Calculated properties

[ωB97M-V/C-PCM//B3LYP-D4] HCl-mediated Si–N bond cleavage in the Si(NH2)2(OH)-NHSiH3 cluster model of SiN_x in water, 3 additional explicit water molecules, 1 M preassociated etchant, associative pathway (remark: this method missed its lab check; the change with temperature is unreliable; probably overstates the barrier, as another protonated group would leave first; ωB97M-V's Si-N barriers are far below those from measured etch rates): log10 of the Eyring rate constant per bond (s⁻¹) at 80 °C and 1 M preassociated etchant = -3.4
[r2SCAN] interstitial H near the interface of monoclinic HfO2(001) on amorphous SiO2, 5.6 Å into the monoclinic HfO2 from interface 2, bonded to 1 O at charge +1, bonded to 3 Hf at charge -1, Fermi level at the VBM of monoclinic HfO2, against H2 molecules (remark: one site in one model; its depth differs with its charge; not checked against measurements): E_form(q = -1) = 4.41 eV
[HSE06//r²SCAN+rVV10] initially adsorbate-free β-Ga2O3(010) surface in a rearranged configuration, carrying adsorbed H at 20.4/nm², removal of one surface atom as H2O(g), cell area 1.37 nm² (remark: not checked against measurements; a rebuilt layer, which a real surface needn't reach; an upper bound): lowest-energy removal cost among the sites examined, any ligands taken off the surface = 0.47 eV
[rev-vdW-DF2] elementary step *CoCl → *Co + *Cl on the Si-terminated (111) surface of CoSi2: TS Co···Cl distance (bond cleavage) = 2.71 angstrom, ν‡ (magnitude of the imaginary frequency, fixed slab) = 120 cm^-1, Bader charge on the adsorbate in the transition state (net) = -0.65 e, ZPE correction to the forward barrier = -0.01 eV